{"formula": "trigonal U₃O₈", "sg": "P3̄1m", "xc": "vdW-DF-cx+U+SOC", "magnetic moment per atom [μB/atom]": 0.10}